Computed values

HSE06 on r2SCAN geometries gives an O atom (bonded to 2 In and 1 Zn; 2.84 Å from the defect) at an O vacancy (charge 0; the missing O was bonded to 2 In and 1 Ga; nearest metals Ga at 1.7 Å, In at 2.0 Å, In at 2.5 Å, Zn at 2.9 Å and In at 3.0 Å) in amorphous InGaZnO4 cooled from the melt at 270 K/ps (remark: such values missed their lab check; a learned potential made the glass) a NQCC C_Q for ¹⁷O of 5.04 MHz.

LAK on r2SCAN geometries gives an O atom (bonded to 2 In and 2 Zn; 2.65 Å from the defect) at an O vacancy (charge 0; the missing O was bonded to 2 In and 1 Zn; nearest metals In at 1.7 Å, Zn at 1.8 Å, In at 1.9 Å, In at 3.3 Å and Zn at 3.3 Å) in amorphous multicomponent oxide with In, Ga and Zn cations in a mole ratio of 3:1:1 (remark: such values missed their lab check; a learned potential made the glass; it may ionize in a larger cell; includes a lasting rearrangement of the glass) a NQCC C_Q for ¹⁷O of -2.70 MHz.

HSE06 on r2SCAN geometries predicts that an O atom (bonded to 1 In and 3 Zn; 2.93 Å from the defect) at interstitial H (charge -1; as H on metal; nearest metals Zn at 1.6 Å, Zn at 1.7 Å, Zn at 2.6 Å, Zn at 2.6 Å and Zn at 2.8 Å) in a-InZnO (In:Zn = 1:3) (remark: such values missed their lab check; a learned potential made the glass; usually not the lowest form at this charge; includes a lasting rearrangement of the glass) has a NQCC C_Q for ¹⁷O of -1.80 MHz.

HSE06 on r2SCAN geometries gives an O atom (bonded to 1 In, 2 Ga and 1 Zn; 3.95 Å from the defect) at interstitial H (charge -1; as a hydroxyl; nearest metals Zn at 2.4 Å, In at 2.7 Å, In at 2.8 Å, Ga at 2.8 Å and Ga at 3.0 Å) in amorphous multicomponent oxide with In, Ga and Zn cations in a mole ratio of 1:3:2 (remark: such values missed their lab check; a learned potential made the glass; it may ionize in a larger cell; metals trap two of the electrons, and in HSE06 such forms are almost never as stable as charge +1) a NQCC C_Q for ¹⁷O of -2.26 MHz.

r2SCAN meta-GGA gives an O atom (bonded to 2 In and 2 Ga; 3.76 Å from the defect) at interstitial H (charge +1; as a hydroxyl; nearest metals In at 2.6 Å, Ga at 2.6 Å, In at 2.8 Å, In at 3.1 Å and In at 3.1 Å) in amorphous multicomponent oxide with In, Ga and Zn cations in a mole ratio of 3:2:1 (remark: such values missed their lab check; a learned potential made the glass; includes a lasting rearrangement of the glass) a NQCC C_Q for ¹⁷O of 1.99 MHz and an electric field gradient asymmetry parameter of 0.87.

HSE06 on r2SCAN geometries predicts that an O atom (bonded to 3 In and 1 Zn; 3.91 Å from the defect) at an O vacancy (charge 0; the missing O was bonded to 3 In and 1 Zn; nearest metals In at 1.7 Å, In at 2.1 Å, Zn at 2.4 Å, In at 2.7 Å and Zn at 3.1 Å) in amorphous In-Ga-Zn oxide (In:Ga:Zn = 4:2:3) (remark: such values missed their lab check; a learned potential made the glass; it may ionize in a larger cell) has a NQCC C_Q for ¹⁷O of -1.09 MHz.

r2SCAN meta-GGA gives an O atom (bonded to 2 In and 2 Ga; 3.33 Å from the defect) at interstitial H (charge -1; as a hydroxyl; nearest metals Ga at 2.4 Å, Zn at 2.6 Å, Zn at 2.6 Å, In at 2.8 Å and Ga at 2.9 Å) in amorphous multicomponent oxide with In, Ga and Zn cations in a mole ratio of 2:2:1 (remark: such values missed their lab check; a learned potential made the glass; it may ionize in a larger cell; metals trap two of the electrons, and in HSE06 such forms are almost never as stable as charge +1) a NQCC C_Q for ¹⁷O of -2.26 MHz and an electric field gradient asymmetry parameter of 0.87.

HSE06 on r2SCAN geometries gives an O atom (bonded to 4 In; 3.68 Å from the defect) at an O vacancy (charge 0; the missing O was bonded to 3 In; nearest metals In at 1.8 Å, In at 2.2 Å, In at 2.3 Å, In at 2.8 Å and Ga at 3.8 Å) in a-InGaO (In:Ga = 3:1) (remark: such values missed their lab check; a learned potential made the glass) a NQCC C_Q for ¹⁷O of 3.25 MHz.

HSE06 on r2SCAN geometries gives an O atom (bonded to 2 Ga and 1 Zn; 3.25 Å from the defect) at an O vacancy (charge +2; the missing O was bonded to 1 In, 1 Ga and 2 Zn; nearest metals Zn at 1.7 Å, Zn at 2.1 Å, Ga at 2.3 Å, In at 2.7 Å and Zn at 3.1 Å) in amorphous multicomponent oxide with In, Ga and Zn cations in a mole ratio of 1:1:4 (remark: such values missed their lab check; a learned potential made the glass) a NQCC C_Q for ¹⁷O of 5.61 MHz.

LAK on r2SCAN geometries gives an O atom (bonded to 1 Ga and 2 Zn at 1.80 to 1.96 Å) in a-GaZnO (Ga:Zn = 1:2) (defect-free, quenched sample 1) (remark: such values missed their lab check; a learned potential made the glass) a NQCC C_Q for ¹⁷O of 4.30 MHz.

r2SCAN meta-GGA gives an O atom (bonded to 2 In, 1 Ga and 1 Zn at 1.84 to 2.29 Å) in amorphous In-Ga-Zn oxide (In:Ga:Zn = 3:1:2) (defect-free, quenched sample 1) (remark: such values missed their lab check; a learned potential made the glass) a NQCC C_Q for ¹⁷O of -2.84 MHz and an electric field gradient asymmetry parameter of 0.38.

HSE06 on r2SCAN geometries predicts that an O atom (bonded to 1 Ga and 2 Zn at 1.85 to 1.95 Å) in amorphous multicomponent oxide with In, Ga and Zn cations in a mole ratio of 5:1:3 (defect-free, quenched sample 2) (remark: such values missed their lab check; a learned potential made the glass) has a NQCC C_Q for ¹⁷O of 4.64 MHz.

r2SCAN meta-GGA gives an O atom (of a hydroxyl; neighbours Zn at 1.99 Å (which has 5 O), Zn at 2.00 Å (5 O), Ga at 2.21 Å (5 O); H at 0.989 Å; 0.99 Å from the defect) at interstitial H (charge -1; as a hydroxyl; nearest metals Zn at 2.4 Å, Zn at 2.4 Å, Zn at 2.6 Å, Ga at 2.7 Å and Ga at 2.8 Å) in amorphous multicomponent oxide with In, Ga and Zn cations in a mole ratio of 1:3:6 (remark: such values missed their lab check; a learned potential made the glass; metals trap two of the electrons, and in HSE06 such forms are almost never as stable as charge +1; includes a lasting rearrangement of the glass; the sign means little, as η is near 1) a NQCC C_Q for ¹⁷O of -4.12 MHz and an electric field gradient asymmetry parameter of 0.96.

r2SCAN meta-GGA gives an O atom (bonded to 4 In; 3.67 Å from the defect) at an O vacancy (charge +2; the missing O was bonded to 3 In; nearest metals In at 2.5 Å, In at 2.7 Å, In at 2.8 Å, In at 2.9 Å and In at 3.6 Å) in In2O3 in the amorphous state (remark: such values missed their lab check; a learned potential made the glass) a NQCC C_Q for ¹⁷O of 1.54 MHz and an electric field gradient asymmetry parameter of 0.35.

HSE06 on r2SCAN geometries gives an O atom (bonded to 1 In, 1 Ga and 2 Zn at 1.86 to 2.24 Å) in amorphous multicomponent oxide with In, Ga and Zn cations in a mole ratio of 1:1:2 (defect-free, quenched sample 6) (remark: such values missed their lab check; a learned potential made the glass; the sign means little, as η is near 1) a NQCC C_Q for ¹⁷O of 2.54 MHz.

LAK on r2SCAN geometries gives an O atom (bonded to 2 In and 1 Ga; 3.11 Å from the defect) at an O vacancy holding one H (charge +1; as H on metal; the missing O was bonded to 4 In; nearest metals In at 2.2 Å, In at 2.3 Å, In at 2.4 Å, In at 2.5 Å and In at 3.7 Å) in a-InGaO (In:Ga = 1:1) (remark: such values missed their lab check; a learned potential made the glass) a NQCC C_Q for ¹⁷O of 5.64 MHz.

r2SCAN meta-GGA gives an O atom (bonded to 3 In; 2.96 Å from the defect) at an O vacancy (charge +2; the missing O was bonded to 3 In; nearest metals In at 2.3 Å, In at 2.3 Å, In at 2.5 Å, In at 3.1 Å and In at 3.2 Å) in amorphous multicomponent oxide with In, Ga and Zn cations in a mole ratio of 10:1:1 (remark: such values missed their lab check; a learned potential made the glass) a NQCC C_Q for ¹⁷O of 4.42 MHz and an electric field gradient asymmetry parameter of 0.71.

HSE06 on r2SCAN geometries gives an O atom (neighbours Ga at 1.95 Å (which has 4 O), Zn at 2.08 Å (4 O), In at 2.12 Å (6 O), In at 2.27 Å (6 O); 2.77 Å from the defect) at an O vacancy holding two H (charge 0; as two H on metals; the missing O was bonded to 2 In, 1 Ga and 1 Zn; nearest metals Zn at 1.9 Å, In at 2.2 Å, Ga at 2.3 Å, In at 2.6 Å and Zn at 3.1 Å) in amorphous multicomponent oxide with In, Ga and Zn cations in a mole ratio of 2:1:2 (remark: such values missed their lab check; a learned potential made the glass; includes a lasting rearrangement of the glass; the sign means little, as η is near 1) a NQCC C_Q for ¹⁷O of -2.95 MHz and an electric field gradient asymmetry parameter of 0.96.

LAK on r2SCAN geometries predicts that an O atom (neighbours Ga at 1.87 Å (which has 4 O), Ga at 1.89 Å (4 O), Zn at 1.90 Å (4 O); 2.84 Å from the defect) at an O vacancy holding one H (charge +1; as H on metal; the missing O was bonded to 3 Ga; nearest metals Ga at 1.7 Å, Ga at 2.0 Å, Ga at 2.7 Å, Zn at 3.2 Å and Zn at 3.2 Å) in a-GaZnO (Ga:Zn = 1:1) (remark: such values missed their lab check; a learned potential made the glass) has a NQCC C_Q for ¹⁷O of 5.50 MHz and an electric field gradient asymmetry parameter of 0.22.

LAK on r2SCAN geometries gives an O atom (bonded to 3 Ga; 2.36 Å from the defect) at an O vacancy (charge 0; the missing O was bonded to 1 In and 3 Ga; nearest metals In at 1.8 Å, Ga at 2.0 Å, Ga at 2.3 Å, Ga at 2.3 Å and Zn at 3.5 Å) in amorphous multicomponent oxide with In, Ga and Zn cations in a mole ratio of 2:3:1 (remark: such values missed their lab check; a learned potential made the glass) a NQCC C_Q for ¹⁷O of 5.61 MHz.

HSE06 on r2SCAN geometries gives an O atom (bonded to 3 Ga at 1.84 to 1.95 Å) in amorphous Ga-Zn oxide (Ga:Zn = 5:1) (defect-free, quenched sample 2) (remark: such values missed their lab check; a learned potential made the glass) a NQCC C_Q for ¹⁷O of 4.53 MHz.

HSE06 on r2SCAN geometries gives an O atom (bonded to 3 In and 1 Ga; 2.44 Å from the defect) at interstitial H (charge +1; as a hydroxyl; nearest metals In at 2.5 Å, In at 2.6 Å, Ga at 2.6 Å, In at 2.6 Å and In at 2.7 Å) in amorphous In-Ga oxide (In:Ga = 2:1) (remark: such values missed their lab check; a learned potential made the glass) a NQCC C_Q for ¹⁷O of 1.60 MHz.

HSE06 on r2SCAN geometries gives an O atom (bonded to 3 In at 2.06 to 2.09 Å) (the higher in coupling of 2 such) in amorphous multicomponent oxide with In, Ga and Zn cations in a mole ratio of 4:1:1 (defect-free, quenched sample 1) (remark: such values missed their lab check; a learned potential made the glass) a NQCC C_Q for ¹⁷O of 5.81 MHz.

HSE06 on r2SCAN geometries predicts that an O atom (of a hydroxyl; neighbours Zn at 1.90 Å (which has 4 O), In at 2.34 Å (4 O); H at 0.971 Å; 0.97 Å from the defect) at interstitial H (charge -1; as a hydroxyl; nearest metals Zn at 2.3 Å, Zn at 2.4 Å, In at 2.7 Å, In at 2.7 Å and In at 3.1 Å) in amorphous multicomponent oxide with In, Ga and Zn cations in a mole ratio of 5:1:6 (remark: such values missed their lab check; a learned potential made the glass; metals trap two of the electrons, and in HSE06 such forms are almost never as stable as charge +1; includes a lasting rearrangement of the glass; the sign means little, as η is near 1) has a NQCC C_Q for ¹⁷O of -6.35 MHz and an electric field gradient asymmetry parameter of 0.99.